Hf3Mo3C4Si2 in P-3m1, on the lattice of Ti3Mo3C4Si2 by DFT (PBEsol) -> density of states within about 0.4 eV of the Fermi level 0.418 states/eV per atom
WMo3N2 in Cm by PW91 -> density of states within about 0.4 eV of the Fermi level 0.613 states/eV per atom
monoclinic ordered NiGe₀.₅Si₀.₅ in #11 by DFT (PBE) -> density of states within about 0.4 eV of the Fermi level 0.284 states/eV per atom
SbB2N3 in P3m1 by rev-vdW-DF2 -> density of states within about 0.4 eV of the Fermi level 0.103 states/eV per atom
cubic VSe₂ in #205, P = 3 GPa by WC (remark: doubtful) -> density of states within about 0.4 eV of the Fermi level 0.799 states/eV per atom, spin polarisation near the Fermi level 19.11 %
TaNbN2 in Cm by DFT (PBE) -> density of states within about 0.4 eV of the Fermi level 0.395 states/eV per atom
orthorhombic Ir₃VO₈ in #65, same cell size and shape as Nb₃VO₈ by vdW-DF-C09 -> density of states within about 0.4 eV of the Fermi level 0.540 states/eV per atom, spin polarisation near the Fermi level 17.32 %, largest spin moment on one atom 0.500 μB
hexagonal Mn₅Si₃ in #193 by DFT-LDA -> density of states within about 0.4 eV of the Fermi level 1.112 states/eV per atom
monoclinic ordered Hf₀.₁₂₅Ti₀.₈₇₅N in #10 by DFT (PBEsol) -> density of states within about 0.4 eV of the Fermi level 0.398 states/eV per atom
trigonal AlVC₂ in #156, uniaxial [0001] strain of -1% by DFT (PBEsol) (remark: doubtful: the average over energy may be far from the value at the Fermi level itself, and can even change the other way) -> density of states within about 0.4 eV of the Fermi level 0.362 states/eV per atom, spin polarisation near the Fermi level 10.88 %
ZrTa5C6 in P-3m1, -1% biaxial strain in the (0001) plane by DFT (PBEsol) -> density of states within about 0.4 eV of the Fermi level 0.298 states/eV per atom
tetragonal Ca₂Zr₂Ni₃O₈ in #139, same cell size and shape as Sr₂Zr₂Ni₃O₈ by DFT (PBE) -> density of states within about 0.4 eV of the Fermi level 0.463 states/eV per atom
cubic NiS in #225 by DFT (PBE) -> density of states within about 0.4 eV of the Fermi level 0.674 states/eV per atom, largest spin moment on one atom 0.358 μB [experiment: NiS (B8, P63/mmc): ordered moment = 1.5 μB (for Ni, 0 K)]
CoNi3Si8 in R-3m, -1% uniaxial strain along [100] by DFT-LDA -> density of states within about 0.4 eV of the Fermi level 0.209 states/eV per atom, energy relative to the unstrained cell 0.700 meV/atom, uniaxial stress, positive in tension -1.754 GPa
trigonal Ga₃N₂As in #156 by DFT (PBE) -> density of states within about 0.4 eV of the Fermi level 0.115 states/eV per atom
rhombohedral Ta₃V₈W in #160 by DFT (PBE) -> density of states within about 0.4 eV of the Fermi level 0.823 states/eV per atom
NbMoN2 in P3m1, on the lattice of HfMoN2 by SCAN -> density of states within about 0.4 eV of the Fermi level 0.403 states/eV per atom
orthorhombic YBi₂ in #64, +1.8% [001]/[100] shear strain by DFT (PBE) -> density of states within about 0.4 eV of the Fermi level 0.425 states/eV per atom, energy relative to the unstrained cell 0.356 meV/atom, shear stress 0.196 GPa
tetragonal La₂NiAl₈ in #123 by MS2 -> density of states within about 0.4 eV of the Fermi level 0.379 states/eV per atom
monoclinic Ti₅S₈ in #12, +1.2% (001) biaxial strain by DFT (PBE) -> density of states within about 0.4 eV of the Fermi level 0.605 states/eV per atom, energy relative to the unstrained cell 2.625 meV/atom, mean in-plane stress, positive in tension 1.695 GPa
cohenite (Fe₃C) by DFT-LDA -> density of states within about 0.4 eV of the Fermi level 0.965 states/eV per atom, spin polarisation near the Fermi level -20.13 %, largest spin moment on one atom 1.995 μB
VMo2N3 in P-3m1 by revPBE -> density of states within about 0.4 eV of the Fermi level 0.469 states/eV per atom
trigonal Al₃B₅N₈ in #156, P = 3 GPa by PBE+D3(BJ) -> density of states within about 0.4 eV of the Fermi level 0.191 states/eV per atom
trigonal VSn₃S₇Se in #156, -2% (0001) biaxial strain by DFT-LDA -> density of states within about 0.4 eV of the Fermi level 0.279 states/eV per atom, spin polarisation near the Fermi level 65.95 %, largest spin moment on one atom 1.387 μB